First-principles data

CH₃I(ads) on IrAl(110) with Al/Ir termination by RPBE//rev-vdW-DF2 (remark: the same calculation in rev-vdW-DF2 missed its lab check) -> E_ads (negative if bound) -0.26 eV, ΔEf (vs. CH₄(g), HI(g), H₂(g)) 0.48 eV
a-InGaZnO₄ (cooling rate 270 K/ps), O atom (bonded to 1 In, 1 Ga and 2 Zn; 3.85 Å from the defect) at an O vacancy holding one H (charge +1; as H on metal; the missing O was bonded to 1 In, 1 Ga and 2 Zn; nearest metals Ga at 1.9 Å, In at 2.2 Å, Zn at 2.3 Å, Zn at 2.5 Å and Zn at 3.6 Å) by LAK on r²SCAN geometries (remark: such values missed their lab check; a learned potential made the glass; includes a lasting rearrangement of the glass) -> NQCC C_Q for ¹⁷O -2.37 MHz
the aqueous cleavage of the Si-F bond of SiH2(SiH3)-F (a cluster model of silicon after a halogen's etch) by water, 3 further explicit waters, in pure water, associative path by r²SCAN-D4/SMD//B3LYP-D4 (remark: this method missed its lab check) -> Gibbs energy of activation at 25 °C taken as the largest increase from the reactants or any preceding minimum 53.5 kJ/mol, decadic logarithm of the Eyring–Polanyi rate per bond in s⁻¹ at 25 °C in neat water 3.4
adsorbate-free W(110), N atom (in C2H6N; bonded to 2 C, and to 2 W of the surface; one of 2 alike) of reacted Sn(NMe2)4 (split into C4H12N2Sn (on W) and 2 × C2H6N (on W)), coverage 0.88 per nm² by RPBE ΔSCF on r²SCAN+rVV10 geometries (remark: its lab check passed, but had no case like this; other products may be lower) -> N 1s binding energy (referenced to the Fermi level, calibrated to one measured line) 398.63 eV
gas-phase protonolysis TS for MoO₂Cl₂ + H₂O₂ → MoO₂(OOH)Cl + HCl, singlet path by ωB97X-D3(BJ) -> H···Cl separation in the nascent bond 1.48 angstrom, Mayer bond order (MBO) of the H–Cl bond being formed 0.58
first transition state in the aqueous cleavage of the Si-N bond of Si(OH)3-N(SiH3)2 (a cluster model of silicon nitride) by H3PO4 with H3O⁺, 3 further explicit waters, etchant at 1 mol/L, its parts already together, associative path; at this point: Si-O forms by B3LYP-D4/C-PCM -> r(Si–N_leaving) 1.872 angstrom, abs(ν_imag) 48 cm^-1, interatomic distance r(Si-O) for the developing bond 2.484 angstrom, angle between the forming bond and the leaving-group bond 171 degrees
the gas-phase dissociative electron attachment e⁻ + Mo(EtCp)(CO)2 → Mo(EtCp)(CO)⁻ + CO by ωB97M-V//ωB97X-D3(BJ) (remark: not checked against measurements; a ground state's spin is unsure) -> thermodynamic threshold energy at 0 K 1.28 eV
perovskite CaTiO3, (110) film at +2% biaxial strain, space group Pna21 by r²SCAN+rVV10 (remark: not checked against measurements) -> mean distance between calcium and its coordinating neighbours 2.476 angstrom, minimum first-shell bond length R_min of Ca 2.337 angstrom, Ca-site ECoN 7.6, maximum displacement d_max of Ca from its ideal site 0.27 angstrom, mean distance between titanium and its coordinating neighbours 1.956 angstrom, minimum first-shell bond length R_min of Ti 1.880 angstrom
hydroxylated α-Al₂O₃(0001) (15.3 bridging OH/nm²), Si atom (in C3H7Cl2Si; bonded to C and 2 Cl, and to O of the surface) of the adsorbed product of the step O-H* + Si(nPr)Cl3 → O-Si(nPr)Cl2* + HCl, coverage 0.73 per nm² by PBEsol ΔSCF on r²SCAN+rVV10 geometries (remark: not checked against measurements; the product may have lower forms) -> core-level Si 2p3/2 binding-energy shift (relative to Si bonded to C and 3 Cl in gaseous Si(nPr)Cl3) -2.33 eV
rutile titanium dioxide (P4₂/mnm, #136), Sr_Ti by r2SCAN -> nearest-neighbour Sr–O distance, charge state 0 2.21 angstrom, Sr off-site displacement, q = 0 0.53 angstrom, nearest-neighbour Sr–O distance, charge state -1 2.25 angstrom, Sr off-site displacement, q = -1 0.39 angstrom, nearest-neighbour Sr–O distance, charge state -2 2.25 angstrom, Sr off-site displacement, q = -2 0.25 angstrom
a free-standing (101) film of 5 cation layers cut from tetragonal (P42/nmc) ZrO2, indexed on a 3.6 × 3.6 × 5.2 Å cell, with 4 × (O added as a peroxide) on each face per 45 Å² cell by r²SCAN+rVV10 (remark: not checked against measurements) -> mean bond length of peroxide O bound to 3 cations (at the face with the higher vacuum level) 2.19 Å, mean Bader charge of peroxide O bound to 3 cations (at the face with the higher vacuum level) -0.80 e
amorphous Ta2O5 with 4.7 OH per nm², reaction O-[C3H9Si]* + Ru(EtCp)2 → O-Ru(EtCp)* + [C3H9Si]EtCp (Ru(EtCp)2 = bis(ethylcyclopentadienyl)ruthenium) at a full inhibitor layer of (dimethylamino)trimethylsilane (bound by SiMe3(NMe2) + H* → SiC3H9* + C2H7N; 3.9 per nm²), 1.27 nm² cell by ωB97M-V//r²SCAN+rVV10 (remark: not checked against measurements; from a constrained structure, not a true saddle; one patch of a glass that a learned potential made; the slab has a lower form) -> ΔETS (vs. separated reactants) 5.72 eV
gas-phase dissociative ionization e⁻ + BMe(NMe2) → BMe + NMe2⁺ + 2 e⁻ by ωB97M-V//ωB97X-D3(BJ) (remark: not checked against measurements; a ground state's spin is unsure; the ion is taken intact, though it has a lower isomer) -> thermodynamic threshold energy at 0 K 12.83 eV
TiN (titanium nitride) (Fm3̄m, #225), Cu_Ti by r2SCAN -> Cu Bader charge 0.77 e, μ(Cu) 0.0 Bohr magnetons, relaxation volume 0.3 Å^3, nearest Cu–N separation 2.17 angstrom
gas-phase electron–FeH₂(CO)₄ collision process yielding the FeH(CO)₄⁺ fragment ion, a neutral H atom and 2 free electrons by B2GP-PLYP-D3(BJ)//ωB97X-D3(BJ) (remark: not checked against measurements) -> thermodynamic threshold energy at 0 K 11.68 eV
nickel (111) substrate carrying an adsorbed layer of atomic boron, 0.85 nm² cell by r²SCAN+rVV10//rev-vdW-DF2 (remark: not checked against measurements; the surface itself rearranges; lies above a mixture of thinner and denser layers in rev-vdW-DF2; may be far too high, as forms that rebuild the surface were set aside) -> average formation energy per adsorbate at a coverage of 9.4 nm⁻², relative to gas-phase BH₃ and H₂ -1.19 eV
process NOI(g) + e⁻ → NI(g) + O⁺(g) + 2e⁻ by r²SCAN-D4//ωB97X-D3(BJ) (remark: not checked against measurements) -> thermodynamic threshold energy at 0 K 19.27 eV
GeH₄/r-SnO₂(110) (clean), coverage 0.78 per nm², reacted: split into GeH3 (on O) and H (on O), 1 Ge-H bond opened by RPBE-D3//r²SCAN+rVV10 (remark: not checked against measurements; electrons probably enter the slab's conduction band, so it's sensitive to the cell and method; depends on the slab's thickness; other products may be lower) -> reactive adsorption energy from the gas (negative if exothermic) -2.37 eV
SiH₂Cl₂ adsorbed on an isolated graphene sheet, coverage 0.77 per nm², intact by RPBE-D3//r²SCAN+rVV10 (remark: not checked against measurements) -> adsorption energy E_ads (negative = exothermic) -0.32 eV
a bilayer of H-WSTe (Te-W-S from the bottom) on MoSe2 with its upper layer shifted 7/12 of the cell's long diagonal from AbA AcA stacking, sites lettered from the bottom, anions in capitals, strained to a common lattice, AbA BaB is at 1/3 by r²SCAN+rVV10 (remark: not checked against measurements) -> energy difference ΔE with respect to the AbA BaB stacking order 34.72 meV per unit cell, perpendicular distance between facing atomic planes of neighbouring layers 3.625 angstrom, Δφ (electrostatic potential in vacuum, above minus below) -1314.9 mV
the reaction CO* → C* + O* on Mo(321) by optB88-vdW//rev-vdW-DF2 (remark: the same calculation in rev-vdW-DF2 missed its lab check) -> intrinsic activation energy of the surface step, from the adsorbed reactant 0.54 eV, transition-state energy referenced to the vapour-phase reactant -1.58 eV
amorphous In-Zn oxide (In:Zn = 1:2), O atom (neighbours Zn at 2.01 Å (which has 4 O), Zn at 2.03 Å (5 O), In at 2.05 Å (4 O), In at 2.25 Å (4 O); 2.44 Å from the defect) at an O vacancy (charge 0; the missing O was bonded to 4 In; nearest metals In at 1.7 Å, In at 1.8 Å, In at 2.5 Å, Zn at 2.9 Å and In at 2.9 Å) by r²SCAN ΔSCF (remark: not checked against measurements; a learned potential made the glass; includes a lasting rearrangement of the glass) -> ΔEB(O 1s) with respect to the pristine-film O average 0.15 eV
amorphous InGaZnO_x (In/Ga/Zn molar ratio 2/1/1), In atom (bonded to 4 O at 2.05 to 2.12 Å), defect-free, quenched sample 5 by LAK on r²SCAN geometries (remark: such values missed their lab check, which had only other elements; a learned potential made the glass) -> ¹¹⁵In nuclear quadrupole coupling constant (C_Q) -312 MHz
Zr (zirconium) (P6₃/mmc, #194), Nᵢ, under 1 bar each of NH3 and H2, if no compound forms by r²SCAN+rVV10 on rescaled r²SCAN geometries (remark: the same calculation in r2SCAN missed its lab check on heats of solution; beyond the dilute limit, so only a formal value) -> common logarithm of the equilibrium N-to-host atom ratio in solid solution at 100 °C 50.2, common logarithm of the equilibrium N-to-host atom ratio in solid solution at 400 °C 28.4, common logarithm of the equilibrium N-to-host atom ratio in solid solution at 800 °C 18.5
non-crystalline Ga-Zn oxide of metal composition Ga:Zn = 2:1, O atom (bonded to 3 Ga at 1.84 to 1.95 Å), defect-free, quenched sample 1 by r²SCAN with semicore states (remark: such values missed their lab check; a learned potential made the glass) -> NQCC C_Q for ¹⁷O 4.94 MHz
CoSi2 (Fm-3m), Ta on Si's site by PBEsol on r²SCAN geometries (remark: not checked against measurements) -> defect formation energy of dissolved Ta, chemical potentials fixed by bulk Ta and bulk Si 0.76 eV
hydrogenated amorphous silicon carbon nitride (SiCN:H) with 39 at.% H (model composition Si₃₆N₂₂C₂₈H₅₄), reaction Si-N + HCl → Si-Cl + H-N of one molecule with one Si-N bond, at one 1.79 Å bond picked for a low product and as typical, with the attacked Si bonded to 4 N, and the leaving N to 3 Si at angles of 112° and 127° to the bond, at the transition state by r²SCAN+rVV10 (remark: the glass is a bond-switching model; the highest of 3 saddles; a higher saddle may lie on the way) -> ν_imag (rest of the glass frozen) 990 cm^-1, Si–N distance (attacked atom to leaving atom) 1.78 angstrom, Si–Cl distance (attacked atom to the molecule's Cl) 3.19 angstrom, distance between the Cl of the molecule and the transferred H 1.65 angstrom, distance between the leaving N and the transferred H 3.42 angstrom
Co (Fm-3m), interstitial N, ferromagnetic, most stable site, N next to 6 Co, N taken from NH3 with release of H2 by RPBE (remark: this method missed its lab check on heats of solution) -> heat of solution without zero-point correction 1.53 eV, ZPE-corrected solution energy 1.13 eV
2H-aluminum nitride, Nᵢ-O_N pair, in its lowest form at each charge by HSE06 (remark: not checked against measurements) -> lowest principal elastic dipole moment at charge 0 (positive sign: defect expands the lattice) 7.2 eV, intermediate eigenvalue of the elastic dipole tensor in charge state 0 (positive for lattice expansion) 11.7 eV, maximum eigenvalue of the elastic dipole tensor Pij for q = 0 (positive = expansive) 17.0 eV
gas-phase reaction Pb(NEtMe)4 → Pb(NHMe)(NEtMe)3 + C2H4 by r²SCAN-D4//PBE0-D3(BJ) (remark: not checked against measurements) -> heat of reaction at 298 K (ΔH, negative if exothermic) 79.5 kJ/mol
OH-terminated amorphous SiO₂ (4.1 OH nm⁻²), reaction O-H* + ZrCp(NMe2)3 → O-Zr(NMe2)3* + CpH (ZrCp(NMe2)3 = (cyclopentadienyl)tris(dimethylamido)zirconium), 1.45 nm² cell, gas at 10 Pa by transition-state theory on r²SCAN+rVV10 (remark: this method missed its lab check on sticking probabilities; a lower path may exist; one patch of a glass that a learned potential made; the saddle may be that of another motion; the slab has a lower form; with estimated vibrations) -> log10(ν / s⁻¹) of the reaction out of the adsorbed state at 250 °C 10.5, decadic logarithm of the rate coefficient in s⁻¹ for reaction out of the adsorbed state at 250 °C -2.8
C6* chain scission to CCCC* and C2* over Al-terminated Al₃Ta(110), chain-C6: a chain of bare carbon atoms by harmonic transition-state theory on optB88-vdW//rev-vdW-DF2 (remark: the same calculation in rev-vdW-DF2 missed its lab check on barriers) -> 200 °C forward rate constant, log10(k/s⁻¹) 2.5, 300 °C forward rate constant, log10(k/s⁻¹) 4.2, 400 °C forward rate constant, log10(k/s⁻¹) 5.4, log10 kb (s⁻¹ per site, unit coverages) at 300 °C 7.1